Calculated properties

ZrSnS4 [Imma, #74]; GGA-PBE; CBM effective mass 0.21 m_e
LiAgTaNbO6 [R3, #146]; r2SCAN meta-GGA; CBM effective mass 1.36 m_e
AlNbO4 [P-4m2, #115]; WC (remark: doubtful); CBM effective mass 0.70 m_e
Cs3AgO [P63/mmc, #194], -1% biaxial strain in the (10-10) plane; DFT-LDA (remark: doubtful); CBM effective mass 0.54 m_e
MgH2O2, sheet; r2SCAN meta-GGA; CBM effective mass 0.77 m_e
Al2B2N3P [Pmm2, #25], at 2 GPa; rev-vdW-DF2; CBM effective mass 0.42 m_e
Hg2CrO4 [C2/c, #15]; r2SCAN+rVV10; CBM effective mass 0.74 m_e
ordered AlTe0.5Se0.5 [R3m, #160]; DFT-LDA (remark: doubtful); CBM effective mass 0.38 m_e
TeSe2 [P43212, #96], +1% biaxial strain in the (110) plane; GGA-PBE (remark: doubtful); CBM effective mass 0.25 m_e
AlB3N4 [Pmm2, #25], at 6 GPa; GFN1-xTB (tight binding); CBM effective mass 1.88 m_e
ordered In0.5Al0.5N [Pna21, #33], +1% uniaxial strain along [010]; DFT-LDA; CBM effective mass 0.21 m_e
AuCuO4Br2, 2D form; GGA-PBE; CBM effective mass 1.37 m_e
NaBBr4 [Cmcm, #63]; DFT-LDA (remark: doubtful); CBM effective mass 0.92 m_e
h-BN [P63/mmc], -4.5% biaxial strain in the (0001) plane, other dimensions held; r2SCAN+rVV10; CBM effective mass 0.55 m_e
SrPbHf2O6 [Pmm2], on the lattice of BaPbHf2O6; GGA-PBEsol (remark: doubtful); CBM effective mass 1.12 m_e
Ba3SrNb2O9 [P63/mmc, #194]; revPBE (remark: doubtful); CBM effective mass 2.09 m_e
HfZrTi2O8 [Cmm2, #35], +1% uniaxial strain along [100]; AM05 (remark: doubtful: the result may have an error that comes from the set-up or the analysis); CBM effective mass 1.72 m_e
HfSn3S8 [R-3m], -1% uniaxial strain along [1-100]; GGA-PBE; CBM effective mass 0.42 m_e
BaSrZr2O6 [P4/mmm, #123], -2.4% biaxial strain in the (110) plane, other dimensions held; GGA-PBEsol; CBM effective mass 0.47 m_e
SnZn5S3Se3 [P3m1, #156]; GGA-PBE; CBM effective mass 0.84 m_e
InSc2AlN4 [P-4m2, #115]; GGA-PBEsol; CBM effective mass 0.31 m_e
AlInGa2S6 [R3]; GGA-PBEsol; CBM effective mass 0.11 m_e
Pb3ZrTi2O9 [Pm, #6], +0.8% biaxial strain in the (010) plane; PBE+U; CBM effective mass 0.35 m_e
Sn3S4Se2, 2D form, +1.5% uniaxial strain in its plane, at right angles to a shortest lattice vector; GGA-PBEsol; CBM effective mass 0.36 m_e